{"compound": "Sn5Si3C2", "space_group": "No. 160", "method": "PET-MAD-S 1.6 (machine-learned potential)", "volume [Å³/atom]": 20.5}
{"compound": "PbSrSO6", "space_group": "No. 149", "method": "PET-OMat-S (machine-learned potential)", "volume [Å³/atom]": 13.9}
{"compound": "AlNbZrC", "space_group": "No. 186", "method": "r²SCAN", "density of states within about 0.2 eV of the Fermi level [states/eV per atom]": 0.332}
{"compound": "RhIrFeW", "space_group": "No. 119", "method": "r²SCAN", "formation energy [eV/atom]": -0.22}
{"compound": "CoNiIr4", "space_group": "P4/mmm", "method": "BLYP", "net magnetic moment [μB/atom]": 0.20}
{"compound": "InSc2YN4", "space_group": "No. 139", "system": "+1% axial strain in the [110] direction", "method": "DD-RSH-CAM", "calculated smallest direct gap [eV]": 1.837}
{"compound": "InLuFr2I6", "space_group": "No. 225", "method": "GGA-PBEsol", "mean electronic relative permittivity": 4.491, "long-wavelength refractive index (mean over directions)": 2.119, "birefringence (extraordinary less ordinary index)": 0.000}
{"compound": "Cu2WTi5", "space_group": "No. 139", "method": "PET-OMat-S (machine-learned potential)", "bulk modulus [GPa]": 127}
{"compound": "Nb5Ta2", "space_group": "No. 139", "method": "rMS-RPBEl", "volume [Å³/atom]": 17.8}
{"compound": "RhCaAs", "space_group": "No. 187", "method": "rMS-RPBEl", "volume [Å³/atom]": 21.5}
{"compound": "SnSb2Te4", "space_group": "No. 166", "method": "HSE", "calculated band gap [eV]": 0.53}
{"compound": "Cd5S3Te2", "space_group": "R3m", "method": "GAM", "formation energy [eV/atom]": -0.44}
{"compound": "LuBa2PO6", "space_group": "No. 225", "method": "r²SCAN", "calculated smallest direct gap [eV]": 5.250}
{"compound": "In4Ca2Si3Ge", "space_group": "No. 8", "method": "PET-MAD-S 1.6 (machine-learned potential)", "bulk modulus [GPa]": 53}
{"compound": "PbSnBeMgP2As2", "space_group": "No. 1", "method": "HISS+SOC", "remark": "doubtful", "mean electron effective mass [m_e]": 0.20}
{"compound": "Pb3PtLa", "space_group": "No. 107", "method": "r2SCAN+SOC", "volume [Å³/atom]": 28.6}
{"compound": "B4PAsSb2", "space_group": "Amm2", "system": "+0.75% biaxial strain in the (010) plane", "method": "r²SCAN", "lowest optical phonon at the zone centre (negative if imaginary) [cm⁻¹]": 100.3, "mean lattice thermal conductivity at 300 K [W/(m K)]": 146.5, "mean lattice thermal conductivity at 300 K with a single isotope of each element [W/(m K)]": 173.2}
{"compound": "ZrPdTe4", "space_group": "P-3m1", "method": "WC", "density of states within about 0.2 eV of the Fermi level [states/eV per atom]": 0.359}
{"compound": "PtHfGe2", "space_group": "No. 129", "method": "r²SCAN", "density [g/cm³]": 12.64, "mean distance to the nearest neighbour [Å]": 2.702, "lattice constant a [Å]": 3.885, "lattice constant c [Å]": 9.031, "mean distance from the Pt site to its 4 nearest neighbours [Å]": 2.623}
{"compound": "SnGe5", "space_group": "Imm2", "system": "+3% biaxial strain in the (010) plane", "method": "PET-MAD-S 1.6 (machine-learned potential)", "energy relative to the unstrained cell [meV/atom]": 15.09, "mean in-plane stress, positive in tension [GPa]": 3.205}
{"compound": "Hg4S3Se", "space_group": "No. 156", "method": "GGA-PBEsol", "volume [Å³/atom]": 26.4}
{"compound": "Cu8Ag", "space_group": "No. 139", "system": "biaxially strained by +1.6% in the (001) plane", "method": "HSEsol", "calculated band gap [eV]": 0.00}
{"compound": "trimanganese silicide (Mn3Si)", "space_group": "No. 194", "method": "GGA-PBEsol", "remark": "not the ground state", "formation energy [eV/atom]": -0.26, "expt.": "Mn3Si (Fm-3m): formation enthalpy -136.8 kJ/mol"}
{"compound": "HfTiMo2", "space_group": "P4/mmm", "method": "GGA-PBEsol", "lowest optical phonon at the zone centre (negative if imaginary) [cm⁻¹]": 102.9}